Simulation summary

Crystal; Case; Functional; Density [g/cm³]; Effective polar phonon frequency [cm-1]
polar orthorhombic (Pca21) HfO2 with Ce on 12.5% of the cation sites, with the dopants clustered on neighbouring sites; stress-free, Hf28Ce4O64 cell; r²SCAN+rVV10; 10.008; 293